Calculated properties

We ran rev-vdW-DF2 on solid Nb(C11H19N2)3Cl2 (C11H19N2 has SMILES CC(C)(C)c1cc(C(C)(C)C)[n-]n1) (molecular crystal, SG P21/c, 4 f.u./primitive cell) and found that its ρ is 1.268 g/cm^3 and its length of the crystallographic unique axis is 37.694 angstrom.